Computed values

| compound | case | functional | remark | result |
|---|---|---|---|---|
| amorphous In2O3 | O atom (bonded to 4 In; to 3 In without the defect; 3.95 Å from the defect) at interstitial H (charge -1; as a hydroxyl; nearest metals In at 2.5 Å, In at 2.6 Å, In at 2.6 Å, In at 2.7 Å and In at 3.0 Å) | r2SCAN meta-GGA | such values missed their lab check; a learned potential made the glass; it may ionize in a larger cell; metals trap two of the electrons, and in HSE06 such forms are almost never as stable as charge +1; includes a lasting rearrangement of the glass | ¹⁷O quadrupole coupling constant (C_Q) -3.35 MHz; η (EFG) 0.60 |
| α-cristobalite SiO2(101) with 4.9 single silanols per nm² | reaction O-GaEt(OH)* + H2O → O-Ga(OH)2* + C2H6 (co-reactant's ligand exchange; following O-H* + GaEt3 → O-GaEt2* + C2H6 and then O-GaEt2* + H2O → O-GaEt(OH)* + C2H6; the grafted Ga is bonded to one O and one OH of the surface), 1.63 nm² cell | rev-vdW-DF2//r2SCAN+rVV10 | not checked against measurements | energy of the separated products relative to the separated reactants 0.04 eV; net energy change from isolated reactants to isolated products at the most favorable site examined -0.49 eV; E(adsorbed products before desorption) − E(separated reactants) -0.25 eV; ΔE_des (gaseous product) 0.29 eV |
| substitutional chlorine impurity (Cl_O) in amorphous In-Ga-Zn-O of composition In:Ga:Zn = 1:3:6 | mean across sites | HSE06 + transition-state theory with r2SCAN prefactors | a learned potential made the glass; not checked against measurements; a lower hop is often missed; one hop doesn't show how mobile it is | log10 of the lowest-barrier hop rate per second, charge +1, Cl moving to another site, at 100 °C -3.6; log10 of the lowest-barrier hop rate per second, charge +1, Cl moving to another site, at 250 °C 1.3; log10 of the lowest-barrier hop rate per second, charge +1, Cl moving to another site, at 400 °C 3.9 |
| zinc blende Si0.5Ge0.5 | pair made of a Ga-on-Si substitution and a Ga-on-Si substitution, an ordered alloy, charge -1, spin 1/2, about C2v symmetry, nucleus: Ge with 3 Si at 2.39 to 2.40 Å and 1 Ga at 2.45 Å, 3.92 Å from the atom with the most spin, mean of 2 alike | HSE06 hybrid DFT | the cell is far too small for this state | Voronoi atomic spin population ρ 0.057 electrons; site-projected net spin of s character (PAW sphere) 0.003 electrons; Np↑ − Np↓ in the atom's PAW sphere 0.034 electrons; integrated d spin density inside the atomic PAW sphere 0.001 electrons |